First-principles data

We ran DFT (LDA) on CaNi4Sb2 (No. 136) (remark: doubtful: it includes the strain energy of another functional's geometry) and found that its E_form is -0.3 eV per atom.
When an atomically thin sheet of Zr2VS4Te2 (No. 8) (1-layer-thick film) is calculated with DFT (r2SCAN) (remark: doubtful: it includes the strain energy of another functional's geometry), the E_form is -1.3 eV per atom.
We ran DFT-PBEsol on Mg4Co (No. 15) and found that its E_form is 0.1 eV per atom.
When LaPtGe3 (No. 107) is calculated with WC (remark: doubtful: it includes the strain energy of another functional's geometry), the E_form is -0.8 eV per atom.
We ran hybrid DFT (HSE06) on Ni4CuSe8 (No. 216) (remark: doubtful: it includes the strain energy of another functional's geometry) and found that its E_form is -0.3 eV per atom.
When Pb4Ti2ZrSnO12 (No. 42) is calculated with SevenNet-0 (machine-learned potential), the E_form is -2.1 eV per atom.
When Ba2SrEuPd4Zn4 (No. 12) is calculated with DFT-PBEsol, the E_form is -0.5 eV per atom.
When Na2LiNb3Rh3In3 (Imm2) is calculated with r2SCAN+SOC, the E_form is -0.2 eV per atom.
We ran hybrid DFT (HSE06) on barium ferroniobate (Ba2FeNbO6) (No. 225) (remark: not the ground state) and found that its E_form is -2.8 eV per atom.
We ran r2SCAN+D3(BJ) on ZrSn2Te2Se4 (Cm) and found that its E_form is -0.6 eV per atom.
We ran rVV10 on an atomically thin sheet of GaS2 (No. 2) (1-layer-thick film) and found that its E_form is -0.5 eV per atom.
When Ga6AlN7 (No. 160) is calculated with DFT-PBEsol, the E_form is -0.7 eV per atom.